Compound; Space group; Case; Method; Remark; Result
monoclinic HfO2; -; substitutional sulfur impurity at the oxygen site, 3-coordinate O site, mean O–Hf bond length 2.08 Å, spin-only moments 0 μB (charge 0) and 1 μB (charge -1); HISS; -; "ΔQ (0/-1) 2.41 amu^½ Å; maximum atomic displacement between charge states 0 and -1 0.18 Å"
β-Si3N4; P63/m; gold at an interstitial site, net spin moment: 0 μB for charge +1, 1 μB for charge 0; HSE06 hybrid DFT; -; "ΔQ (+1/0) 1.40 amu^½ Å; maximum atomic displacement between charge states +1 and 0 0.18 Å"
Si-I; -; pair made of hydrogen at an interstitial site and a silver substitutional, net spin moment: 1 μB for charge -1, 0 μB for charge -2; DD-r2SCAN; this level is far from its measurements; "ΔQ (-1/-2) 1.57 amu^½ Å; maximum atomic displacement between charge states -1 and -2 0.10 Å"
wurtzite GaN; -; pair made of a vacant nitrogen site and a substitutional calcium impurity at the gallium site, net spin moment: 0 μB for charge +2, 1 μB for charge +1; HISS; -; "ΔQ (+2/+1) 3.80 amu^½ Å; maximum atomic displacement between charge states +2 and +1 0.25 Å"
4H-SiC; P63mc; boron at an interstitial site, spin magnetic moments of 0 and 1 μB in charge states +3 and +2, respectively, metastable in charge state +3; r2SCAN meta-GGA; -; "ΔQ (+3/+2) 0.84 amu^½ Å; maximum atomic displacement between charge states +3 and +2 0.15 Å"